2L-CrBr3 by r2SCAN+rVV10 (remark: this method failed a lab check: normal stiffness) => interlayer normal stiffness 44.8 GPa/nm
post-perovskite CaPtO3(010)/orthorhombic AlInN2(010) [wurtzite (10-10)] stack by r2SCAN+rVV10 => work of separation (WoS) 2.26 J m-2, shortest interfacial contact distance 2.06 Å, interface dipole 2.52 eV
scheelite-type ZrGeO4(001)/trigonal La2O2S(0001) heterointerface by r2SCAN+rVV10 with HSE06 band edges => band offset VBM(ZrGeO4) − VBM(La2O2S) -2.18 eV, band offset CBM(ZrGeO4) − CBM(La2O2S) -0.44 eV
monolayer ZrS2 stacked on monolayer ZrSeS by r2SCAN+rVV10 with HSE06 band edges (remark: this method failed a lab check: barrier for holes) => band offset VBM(ZrSeS) − VBM(ZrS2) 0.742 eV
P-6m2 WC(10-10) on Imma Zn2SnO4(010) [spinel (110)] by r2SCAN+rVV10 => shortest interfacial contact distance 1.41 Å, interface dipole 1.04 eV
wurtz-stannite AgCd2GaS4(100) with a tetragonal Mo5Si3(100) overlayer by r2SCAN+rVV10 with HSE06 band edges (remark: this method failed a lab check: a barrier's change between two metals on one substrate) => ΦBn 0.21 eV, ΦBp 2.01 eV
orthorhombic PtO2(100) with a L21 Co2MnAl(110) overlayer by r2SCAN+rVV10 with HSE06 band edges (remark: this method failed a lab check: a barrier's change between two metals on one substrate) => ΦBn 0.95 eV, ΦBp 1.17 eV
orthorhombic Al4CO4(110) with a bcc Cs(110) overlayer by r2SCAN+rVV10 with HSE06 band edges (remark: this method failed a lab check: a barrier's change between two metals on one substrate) => ΦBn 1.10 eV, ΦBp 4.11 eV